First-principles data

Al$_{2}$GeS (space group I-42d, tetragonal), T/K = 600 / r2SCAN / median free path (heat carriers) 66 nm / median speed (heat carriers) 3.1 km/s / median lifetime (heat carriers) 21 ps
Mg$_{6}$MnSe$_{8}$ (space group Fm-3m, cubic), T/K = 300 / r2SCAN / median free path (heat carriers) 24 nm / median speed (heat carriers) 2.4 km/s / median lifetime (heat carriers) 9.4 ps
MgFe$_{2}$PdO$_{6}$ (space group R3, rhombohedral), T/K = 600 / r2SCAN+U / median free path (heat carriers) 27 nm / median speed (heat carriers) 3.9 km/s / median lifetime (heat carriers) 6.3 ps
ordered Ga$_{1.5}$Al$_{0.5}$O$_{3}$ (space group P-1, triclinic), T/K = 600 / r2SCAN / median free path (heat carriers) 41 nm / median speed (heat carriers) 4.1 km/s / median lifetime (heat carriers) 8.1 ps
ordered WSe$_{1.5}$S$_{0.5}$ (space group P-6m2, hexagonal), T/K = 600 / r2SCAN+rVV10 / median free path (heat carriers) 100 nm / median speed (heat carriers) 2.6 km/s / median lifetime (heat carriers) 29 ps
Sc3InS6 (space group R3), at 300 K / r2SCAN / median free path (heat carriers) 48 nm / median speed (heat carriers) 2.9 km/s / median lifetime (heat carriers) 14 ps
Hf2N2S (space group P-3m1), at 600 K / r2SCAN / median free path (heat carriers) 12 nm / median speed (heat carriers) 2.7 km/s / median lifetime (heat carriers) 5.2 ps
ordered SnSe$_{0.25}$S$_{0.75}$ (space group Pm, monoclinic), T/K = 300 / r2SCAN+rVV10 / median free path (heat carriers) 17 nm / median speed (heat carriers) 1.6 km/s / median lifetime (heat carriers) 9.5 ps
Ba$_{2}$AlRuO$_{6}$ (space group Fm-3m, cubic), T/K = 300 / r2SCAN / median free path (heat carriers) 53 nm / median speed (heat carriers) 3.6 km/s / median lifetime (heat carriers) 9.7 ps
La$_{3}$AsO$_{3}$ (space group C2/m, monoclinic), T/K = 600 / r2SCAN / median free path (heat carriers) 6.9 nm / median speed (heat carriers) 2.1 km/s / median lifetime (heat carriers) 3.3 ps
AgTiTeO$_{6}$ (space group C2/c, monoclinic), T/K = 300 / r2SCAN / median free path (heat carriers) 40 nm / median speed (heat carriers) 2.5 km/s / median lifetime (heat carriers) 15 ps
CsGa3(SeO3)2F6 (space group P63mc), at 300 K / r2SCAN / median free path (heat carriers) 30 nm / median speed (heat carriers) 1.9 km/s / median lifetime (heat carriers) 15 ps
α-Co$_{2}$P$_{2}$O$_{7}$, T/K = 600 / r2SCAN+U / median free path (heat carriers) 12 nm / median speed (heat carriers) 3.2 km/s / median lifetime (heat carriers) 3.0 ps
Na$_{10}$SrSn$_{12}$ (space group I-43m, cubic), T/K = 300 / r2SCAN / median free path (heat carriers) 27 nm / median speed (heat carriers) 1.4 km/s / median lifetime (heat carriers) 19 ps
Ca2CuO2F2 (space group I4/mmm), at 600 K / r2SCAN / median free path (heat carriers) 4.2 nm / median speed (heat carriers) 3.9 km/s / median lifetime (heat carriers) 1.1 ps
Dy$_{3}$WO$_{6}$(BO$_{3}$) (space group P6$_{3}$, hexagonal), T/K = 300 / r2SCAN / median free path (heat carriers) 24 nm / median speed (heat carriers) 2.6 km/s / median lifetime (heat carriers) 8.1 ps